First-principles data

Compound; System; Functional; Remark; Result
molecular N2 trapped interstitially in an amorphous In/Ga/Zn oxide, In:Ga:Zn = 1:3:2; averaged over sites bordering voids, Fermi level at the bottom of the conduction band, N2 gas as reference; HISS; "a learned potential made the glass; not checked against measurements; without dispersion"; ΔE_f (charge 0) 1.19 eV
SiCH3 on the Al-terminated (001) surface of θ-phase CuAl2; -; rev-vdW-DF2; this method missed its lab check; formation energy E_f with respect to gaseous CH4, SiH4 and H2 -0.09 eV
Ir(PF3)3(ads) on IrSi(011) (b < a < c setting) with outermost Si layer; -; RPBE//rev-vdW-DF2; the same calculation in rev-vdW-DF2 missed its lab check; reaction energy to form it from solid iridium and gaseous HF, PH3 and H2 -5.23 eV
S vacancy near the interface of an amorphous SiO2 layer on a MoS2 monolayer; 1.5 Å into the monolayer MoS2 from interface 2, at a site bonded to 3 Mo, Fermi level at the VBM of monolayer MoS2, against orthorhombic S8; HISS; "one site in one model; a nearby site is lower; the defect moves or rebonds away from this site; not converged with the cell's size; a broken-symmetry spin state; not checked against measurements"; ΔE_f, charge state -1 4.32 eV
adsorbed cyclo[C(C(C)(CH))CCC(CH3)(O)CHCH] on the Ru(10-11) surface; -; r²SCAN+rVV10//rev-vdW-DF2; the same calculation in rev-vdW-DF2 missed its lab check; formation energy E_f with respect to gaseous CH4, H2O and H2 10.60 eV
CC(CF3)O(ads) on Ir(211); -; RPBE//rev-vdW-DF2; the same calculation in rev-vdW-DF2 missed its lab check; formation energy with CH4(g), H2O(g), HF(g) and H2(g) as reference species 6.48 eV
CH3C(CH)CH3 adsorbed on Ni(111); -; RPBE//rev-vdW-DF2; the same calculation in rev-vdW-DF2 missed its lab check; formation energy ΔE_f with respect to gaseous CH4 and H2 4.26 eV
Rh(CH2CHCH2)2(ads) on Rh(111); -; optB88-vdW//rev-vdW-DF2; the same calculation in rev-vdW-DF2 missed its lab check; formation energy referenced to solid Rh and gas-phase CH4 and H2 4.87 eV